DFT results

| Crystal | System | Theory | Shortest O-Ru bond length between adsorbate and surface [Å] |
|---|---|---|---|
| methyl alcohol adsorbed on an uncovered ruthenium (10-10) surface | associative (non-dissociative) adsorption at 1.09 nm⁻² | RPBE | 2.33 |